NaCl-type MgO with 2 Ti on Mg sites and 2 vacant Mg sites in 16 formula units, stress-free C2/m structure, most stable ordering found, pseudocubic frame with a ≤ b ≤ c
functional: PBEsol on r2SCAN+rVV10 geometries
remark: not checked against measurements
mean Born effective charge of Mg along a: 2.04 e
mean Born effective charge of Mg along b: 2.02 e
mean Born effective charge of Mg along c: 2.01 e
mean Born effective charge of Ti along a: 4.79 e
mean Born effective charge of Ti along b: 4.67 e
mean Born effective charge of Ti along c: 4.42 e